Calculated properties

According to DFT (r2SCAN), BaSrAu₄Al₂Sn₂ [Imma, #74] (remark: doubtful) has a density of states within about 0.4 eV of the Fermi energy of 0.407 states/eV per atom.

At the DFT-PBEsol level, Al_{Ga} in SrMgPd₂Ga [I4̄m2, #119] (sublattice concentration 1/5) shows a density of states within about 0.4 eV of the Fermi energy of 0.447 states/eV per atom.

According to DFT (LDA), HfZnAl₂ [P4/mmm, #123] has a density of states within about 0.4 eV of the Fermi energy of 0.263 states/eV per atom.

At the DFT (r2SCAN) level, a neutral Pt vacancy (6-fold site) in Ba3Pt7Sn2 [C2/m] (36-atom cell) shows a density of states within about 0.4 eV of the Fermi energy of 0.405 states/eV per atom.